Simulation summary

Compound & Symmetry & Functional & Result \\
\hline
Tl2P2S6 & Immm, orthorhombic & r2SCAN & energy above hull (E_hull) 0.0 meV per atom; cohesive energy (E_coh) 3.29 eV per atom; ρ_calc 4.30 g/cm^3; ΔE_f with SOC -0.387 eV per atom \\
Zr3Rh & I-42m, tetragonal & r2SCAN & product of resistivity and electron mean free path along the least favourable axis 27.2 ×10⁻¹⁶ Ω m²; current spin polarization 0.0 % \\